{"compound": "Bi2Ge3O9", "space_group": "P6_3/m", "system": "Cd atom occupying a Bi lattice site, 1 of 4 replaced", "method": "r²SCAN", "remark": "doubtful", "⟨d⟩ from the doped site to its 3 NNs [Å]": 2.253}
{"compound": "Pd3V2S8", "system": "P substituting for S (3-fold site) in a sheet, 3.12% P", "method": "PBEsol", "remark": "doubtful: the cells may differ in a second way, such as a distortion that only some of them made, so their differences needn't come from the stated change", "⟨d⟩ from the doped site to its 3 NNs [Å]": 2.288}
{"compound": "BFO (BiFeO3)", "space_group": "R-3", "system": "Zn atom occupying a Bi lattice site, 1 of 8 replaced", "method": "PBEsol", "⟨d⟩ from the doped site to its 3 NNs [Å]": 1.973, "relative variation of the volume per atom [%]": -10.46}
{"compound": "ZrMoSe4", "system": "As substituting for Se (next to 2 Mo and 1 Zr) in a sheet, 1 in 24", "method": "r²SCAN", "remark": "doubtful: the result may have an error that comes from the set-up or the analysis", "⟨d⟩ from the doped site to its 3 NNs [Å]": 2.505}
{"compound": "TiSn3S5Se3", "space_group": "Pm", "system": "Bi substituting for S (site 1 of 5), 10% Bi", "method": "r²SCAN+D3(BJ)", "remark": "doubtful", "⟨d⟩ from the doped site to its 3 NNs [Å]": 2.860}
{"compound": "iron trigallide (FeGa3)", "space_group": "P4_2/mnm", "system": "Hg atom occupying a Ga lattice site (3-fold site), 1 of 24 replaced", "method": "r²SCAN", "remark": "doubtful", "⟨d⟩ from the doped site to its 3 NNs [Å]": 2.604}
{"compound": "MgP2H10O10", "space_group": "P-1", "system": "Te substituting for P, 1 in 4", "method": "r²SCAN+D3(BJ)", "⟨d⟩ from the doped site to its 3 NNs [Å]": 1.884, "relative variation of the volume per atom [%]": 5.698}
{"compound": "β-arsenic(III) telluride", "system": "Pd atom occupying a Te lattice site (3-fold site), 1 of 21 replaced", "method": "r²SCAN+rVV10", "⟨d⟩ from the doped site to its 3 NNs [Å]": 2.581, "relative variation of the volume per atom [%]": -2.268}
{"compound": "beta-Cr2N", "space_group": "P-31m", "system": "Al substituting for Cr, 1 in 18", "method": "r²SCAN", "remark": "doubtful", "⟨d⟩ from the doped site to its 3 NNs [Å]": 1.977}
{"compound": "NbWS2Te2", "system": "P atom occupying a S lattice site (next to 2 Nb and 1 W) in a sheet, 1 of 12 replaced", "method": "r²SCAN", "remark": "doubtful: the cells may differ in a second way, such as a distortion that only some of them made, so their differences needn't come from the stated change", "⟨d⟩ from the doped site to its 3 NNs [Å]": 2.402}
{"compound": "4Hb-tantalum(IV) selenide", "space_group": "P6_3/mmc", "system": "Sb atom occupying a Se lattice site (site 2 of 2), 1 of 32 replaced", "method": "r²SCAN+D3(BJ)", "remark": "doubtful: the cells may differ in a second way, such as a distortion that only some of them made, so their differences needn't come from the stated change", "⟨d⟩ from the doped site to its 3 NNs [Å]": 2.803}
{"compound": "TaMoS2Se2", "system": "P atom occupying a S lattice site (next to 2 Mo and 1 Ta) in a sheet, 1 of 12 replaced", "method": "r²SCAN", "remark": "doubtful: a label or description may not fit the structure that was computed", "⟨d⟩ from the doped site to its 3 NNs [Å]": 2.378}